Simulation summary

At the r2SCAN level, SrSi(BO3)2 (I-42d) shows an in-plane strain for the best simple symmetry-conserving match to the germanium (001) substrate of 4.6 %.